{"formula": "atomic F adsorbed on bare TiN(111), ending in Ti", "case": "adsorbate loading of 1.08 per nm²", "xc": "rev-vdW-DF2", "shortest F(adsorbate)-Ti(surface) bond length [angstrom]": 2.14}
{"formula": "HF adsorbed on bare TiC(100)", "case": "coverage 0.82 per nm², intact", "xc": "vdW-DF2", "remark": "at best metastable, as a reacted form is lower in r2SCAN+rVV10", "shortest F(adsorbate)-Ti(surface) bond length [angstrom]": 2.51}
{"formula": "atomic F adsorbed on bare anatase TiO2(101)", "case": "adsorbate loading of 0.86 per nm²", "xc": "r²SCAN+rVV10", "shortest F(adsorbate)-Ti(surface) bond length [angstrom]": 1.76}
{"formula": "atomic F adsorbed on bare C54-TiSi2(001)", "case": "coverage 0.64 per nm²", "xc": "rev-vdW-DF2", "remark": "the thin slab distorts; the surface is metastable, as it has a lower form", "shortest F(adsorbate)-Ti(surface) bond length [angstrom]": 1.81}